Computed values

Calculations on Ge1 Mg2 Si1 Sr2 [P2_1/m] with hybrid DFT (HSE06) (remark: doubtful: it includes the strain energy of another functional's geometry) yield a total energy with respect to the P4mm-ordered phase of -0.068 meV per atom.
Calculations on Co1 Fe1 Si1 [P3m1] (+2% biaxial strain in the (11-20) plane) with DFT (PBEsol) (remark: doubtful) yield a strain energy of 10.06 meV per atom.
With hybrid DFT (HSE06), we obtain for SrZrO3 [R-3] a calculated band-gap energy of 6.39 eV.
With AM05, we obtain for Cr1 Na2 Sc1 Se4 [P2/m] (spins up-up-down) a maximum site-projected spin moment of 2.976 μ_B and a magnetic energy difference ΔE vs. the FM-start calculation of 13.54 meV per Cr atom.
With hybrid DFT (HSE06), we obtain for La4 O12 Ti3 [R-3] (at 6 GPa) a ΔV/V of -3.401 %.
With rVV10, we obtain for 2H-tantalum diselenide (-1.2% uniaxial strain along [1-100]) a calculated band-gap energy of 0.00 eV. When unstrained TaSe2 (2H, P63/mmc) is measured, the band gap is 0 eV (a metal, no gap).
With AM05, we obtain for CoPtPdCu [P4mm] (spins up-up-down) an electronic density of states near the Fermi level (within about 0.4 eV) of 1.201 states/eV per atom, a spin polarization near the Fermi level of -12.13 %, a maximum site-projected spin moment of 1.869 μ_B and an energy relative to the state initialized with parallel spins of 186.5 meV per Co atom.
Calculations on Cs2ScBr5 [P4/mmm] with PET-OMAD-S (machine-learned potential) yield a minimum optical phonon frequency ω_min at the Γ point (imaginary modes negative) of 36.39 cm^-1.